Simulation summary

gas-phase reaction SiEt4 → SiEt3 + Et | PBE0-D3(BJ) | reactant Si-C distance to the leaving group 1.884 Å | total WMBO to the leaving ligand 0.88 | relaxed force constant (1/compliance constant) of the scissile bond 272 N/m | net Bader charge on the leaving group in the reactant -0.70 e | electronic dissociation energy with fragments kept at their geometries in the reactant 403 kJ mol⁻¹
the gas-phase reaction SiMe3 → SiMe2 + Me | PBE0-D3(BJ) | reactant Si-C distance to the leaving group 1.879 Å | total WMBO to the leaving ligand 0.93 | relaxed force constant (1/compliance constant) of the scissile bond 273 N/m | net Bader charge on the leaving group in the reactant -0.70 e | electronic dissociation energy with fragments kept at their geometries in the reactant 348 kJ mol⁻¹